{"compound": "low-density amorphous structure of InGaZnO4 at 5.53 grams per cubic centimetre", "system": "O atom (bonded to 1 In, 1 Ga and 1 Zn; 3.95 Å from the defect) at an O vacancy holding one H (charge -1; as H on metal; the missing O was bonded to 3 In and 1 Ga; nearest metals Zn at 1.4 Å, In at 1.8 Å, In at 2.3 Å, Ga at 3.0 Å and Ga at 3.5 Å)", "method": "HSE06 on r2SCAN geometries", "remark": "such values missed their lab check; a learned potential made the glass; metals trap two of the electrons, and in HSE06 such forms are almost never as stable as charge +1; includes a lasting rearrangement of the glass", "quadrupole coupling C_Q of ¹⁷O [MHz]": 4.85}
{"compound": "non-crystalline SiO2 of normal mass density from a bond-switching simulation", "system": "one CO molecule, bottleneck of the migration path in one cell (ring of 10 Si, 10 O), centred 2.5 Å from the nearest unperturbed host atom, with a shortest contact of 2.68 Å between O and O", "method": "r2SCAN on r2SCAN+rVV10 geometries", "remark": "not checked against measurements; the glass is a bond-switching model", "barrier to permeation (highest point of the easiest path through the glass, relative to the free gas) [eV]": 0.48, "barrier to diffusion (highest point of the easiest path through the glass, relative to the lowest site) [eV]": 0.59}